{"compound": "chalcopyrite MgGeP2(101)/chalcopyrite MgGeAs2(101) junction, coincidence cell 2", "method": "r2SCAN+rVV10", "work of separation [J/m2]": 0.99, "interface dipole [eV]": 0.01}
{"compound": "TiSi2(010) (Cmcm)/orthorhombic antiperovskite Sr3SiO(010) junction", "method": "r2SCAN+rVV10", "remark": "this method failed a lab check: work of separation", "work of separation [J/m2]": 1.20}
{"compound": "NaCl-type ThGe(100)/cubic Ag2O(100) junction", "method": "r2SCAN+rVV10", "remark": "this method failed a lab check: work of separation", "work of separation [J/m2]": 2.96}
{"compound": "cubic Cu3NbS4(110)/cubic GaN(110) junction", "method": "r2SCAN+rVV10", "work of separation [J/m2]": 0.84, "interface dipole [eV]": 1.47}